HSE06 on r2SCAN geometries predicts that an In atom (bonded to 6 O at 2.07 to 2.41 Å) in amorphous In-Ga-Zn oxide (In:Ga:Zn = 3:2:1) (defect-free, quenched sample 2) (remark: such values missed their lab check, which had only other elements; a learned potential made the glass) has a ¹¹⁵In C_Q of 286 MHz.
DFT (r2SCAN) gives an In atom (bonded to 6 O at 2.09 to 2.38 Å) in amorphous InZnO_x (In/Zn = 1/1) (defect-free, quenched sample 2) (remark: such values missed their lab check, which had only other elements; a learned potential made the glass) a ¹¹⁵In C_Q of 132 MHz and an EFG asymmetry parameter η of 0.81.
r2SCAN with semicore states gives an In atom (bonded to 6 O at 2.05 to 2.55 Å) in amorphous oxide with a metal composition of In:Ga:Zn = 2:1:1 (defect-free, quenched sample 4) (remark: such values missed their lab check, which had only other elements; a learned potential made the glass; the sign means little, as η is near 1) a ¹¹⁵In C_Q of 243 MHz.
HSE06 on r2SCAN geometries predicts that an In atom (bonded to 5 O; to 6 O without the defect; 2.22 Å from the defect) at an O vacancy (charge +2; the missing O was bonded to 2 In and 1 Ga; nearest metals In at 2.2 Å, Ga at 2.5 Å, In at 2.5 Å, Zn at 3.4 Å and In at 3.9 Å) in amorphous oxide with a metal composition of In:Ga:Zn = 1:1:2 (remark: such values missed their lab check, which had only other elements; a learned potential made the glass; includes a lasting rearrangement of the glass) has a ¹¹⁵In C_Q of 202 MHz.
DFT (r2SCAN) predicts that an In atom (with a share of the trapped electrons; neighbours O at 2.06, 2.18 and 2.19 Å; nearest metal Zn at 2.63 Å; 1.86 Å from the defect) at an O vacancy (charge 0; the missing O was bonded to 1 In and 3 Zn; nearest metals Zn at 1.8 Å, In at 1.9 Å, Zn at 2.3 Å and Zn at 2.7 Å) in amorphous InGaZnO4 of low density (5.24 g/cm³) (remark: such values missed their lab check, which had only other elements; a learned potential made the glass) has a ¹¹⁵In C_Q of -364 MHz and an EFG asymmetry parameter η of 0.75.
DFT (r2SCAN) predicts that an In atom (bonded to 6 O; 2.67 Å from the defect) at interstitial H (charge -1; as a hydroxyl; nearest metals In at 2.6 Å, In at 2.7 Å, In at 3.0 Å, In at 3.1 Å and In at 3.2 Å) in amorphous form of In2O3 (remark: such values missed their lab check, which had only other elements; a learned potential made the glass; it may ionize in a larger cell; metals trap two of the electrons, and in HSE06 such forms are almost never as stable as charge +1; includes a lasting rearrangement of the glass) has a ¹¹⁵In C_Q of -151 MHz and an EFG asymmetry parameter η of 0.89.
DFT (r2SCAN) predicts that an In atom (bonded to 6 O; to 5 O without the defect; 3.44 Å from the defect) at an O vacancy (charge 0; the missing O was bonded to 2 In and 1 Zn; nearest metals In at 1.7 Å, Zn at 1.8 Å, In at 1.9 Å, In at 3.3 Å and Zn at 3.3 Å) in amorphous oxide with a metal composition of In:Ga:Zn = 3:1:1 (remark: such values missed their lab check, which had only other elements; a learned potential made the glass; it may ionize in a larger cell; includes a lasting rearrangement of the glass; the sign means little, as η is near 1) has a ¹¹⁵In C_Q of 189 MHz and an EFG asymmetry parameter η of 0.98.
LAK on r2SCAN geometries predicts that an In atom (bonded to 5 O at 2.07 to 2.13 Å) in amorphous oxide with a metal composition of In:Ga:Zn = 2:1:2 (defect-free, quenched sample 4) (remark: such values missed their lab check, which had only other elements; a learned potential made the glass) has a ¹¹⁵In C_Q of 205 MHz.
r2SCAN with semicore states predicts that an In atom (bonded to 5 O at 2.05 to 2.23 Å) in amorphous In-Ga-Zn oxide (In:Ga:Zn = 5:1:3) (defect-free, quenched sample 3) (remark: such values missed their lab check, which had only other elements; a learned potential made the glass) has a ¹¹⁵In C_Q of -191 MHz.
HSE06 on r2SCAN geometries predicts that an In atom (bonded to 5 O; 3.97 Å from the defect) at interstitial H (charge -1; as a hydroxyl; nearest metals In at 2.4 Å, In at 2.5 Å, In at 2.6 Å, In at 2.7 Å and In at 2.9 Å) in amorphous oxide with a metal composition of In:Ga:Zn = 10:1:1 (remark: such values missed their lab check, which had only other elements; a learned potential made the glass; the structure isn't a minimum in HSE06; it may ionize in a larger cell; metals trap two of the electrons, and in HSE06 such forms are almost never as stable as charge +1; includes a lasting rearrangement of the glass) has a ¹¹⁵In C_Q of -162 MHz.
LAK on r2SCAN geometries gives an In atom (bonded to 6 O at 2.06 to 2.30 Å) in amorphous In-Ga oxide (In:Ga = 3:1) (defect-free, quenched sample 2) (remark: such values missed their lab check, which had only other elements; a learned potential made the glass) a ¹¹⁵In C_Q of 202 MHz.
LAK on r2SCAN geometries gives an In atom (with a share of the trapped electrons; neighbours O at 2.10, 2.30 and 2.33 Å; nearest metal Zn at 2.58 Å; 3.13 Å from the defect) at interstitial H (charge -1; as a hydroxyl; nearest metals Zn at 2.3 Å, Zn at 2.4 Å, Zn at 2.5 Å, In at 2.8 Å and Zn at 3.0 Å) in amorphous In-Zn oxide (In:Zn = 1:2) (remark: such values missed their lab check, which had only other elements; a learned potential made the glass; metals trap two of the electrons, and in HSE06 such forms are almost never as stable as charge +1) a ¹¹⁵In C_Q of -508 MHz and an EFG asymmetry parameter η of 0.35.
DFT (r2SCAN) predicts that an In atom (bonded to 6 O at 2.10 to 2.29 Å) in amorphous oxide with a metal composition of In:Ga:Zn = 4:2:3 (defect-free, quenched sample 1) (remark: such values missed their lab check, which had only other elements; a learned potential made the glass) has a ¹¹⁵In C_Q of -106 MHz and an EFG asymmetry parameter η of 0.27.
HSE06 on r2SCAN geometries predicts that an In atom (bonded to 5 O at 2.07 to 2.17 Å) in amorphous oxide with a metal composition of In:Ga:Zn = 4:1:1 (defect-free, quenched sample 4) (remark: such values missed their lab check, which had only other elements; a learned potential made the glass) has a ¹¹⁵In C_Q of -213 MHz.
DFT (r2SCAN) predicts that an In atom (bonded to 5 O; 2.35 Å from the defect) at interstitial H (charge +1; as a hydroxyl; nearest metals In at 2.3 Å, In at 2.6 Å, In at 2.7 Å, In at 2.7 Å and Ga at 3.0 Å) in amorphous oxide with a metal composition of In:Ga:Zn = 2:2:1 (remark: such values missed their lab check, which had only other elements; a learned potential made the glass; includes a lasting rearrangement of the glass) has a ¹¹⁵In C_Q of 99 MHz and an EFG asymmetry parameter η of 0.30.
DFT (r2SCAN) predicts that an In atom (bonded to 7 O; to 6 O without the defect; 3.46 Å from the defect) at an O vacancy holding two H (charge 0; as two H on metals; the missing O was bonded to 4 In; nearest metals In at 2.1 Å, In at 2.2 Å, In at 2.6 Å, In at 2.6 Å and In at 3.5 Å) in amorphous In-Ga oxide (In:Ga = 2:1) (remark: such values missed their lab check, which had only other elements; a learned potential made the glass) has a ¹¹⁵In C_Q of -140 MHz and an EFG asymmetry parameter η of 0.61.